{"formula": "the gas-phase reaction In(OtBu)3 + NH3 → In(NH2)(OtBu)2 + tBuOH", "xc": "transition-state theory on ωB97M-V//PBE0-D3(BJ)", "remark": "not checked against measurements; the saddle lies below the separated products; the reactants first form a complex; the barrier from the reactants' complex may be much higher", "common logarithm of the pseudo-unimolecular rate constant in s⁻¹ at 200 °C with the co-reactant at 100 Pa": 6.4, "common logarithm of the pseudo-unimolecular rate constant in s⁻¹ at 300 °C with the co-reactant at 100 Pa": 5.8, "common logarithm of the pseudo-unimolecular rate constant in s⁻¹ at 400 °C with the co-reactant at 100 Pa": 5.3}
{"formula": "gas-phase reaction ScMe3 + NH3 → ScMe2(NH2) + CH4", "xc": "transition-state theory on r²SCAN-D4//PBE0-D3(BJ)", "remark": "not checked against measurements; the reactants first form a complex; the barrier from the reactants' complex may be much higher; at the collision or kT/h limit", "common logarithm of the pseudo-unimolecular rate constant in s⁻¹ at 400 °C with the co-reactant at 100 Pa": 6.9}